Calculated properties

The type A step edge (close-packed, square-microfaceted) on the nitrogen-terminated (111) face of titanium nitride (TiN) (space group Fm-3m, no. 225) (single-layer height, without reconstruction) was studied in LDA on rescaled PBEsol geometries (remark: not checked against measurements; the unreconstructed terrace may be unstable against steps; fitted to a few narrow terraces), where its inverse-square step repulsion constant A (A/w² contribution to the step energy per length at separation w) equals 1991 meV Å.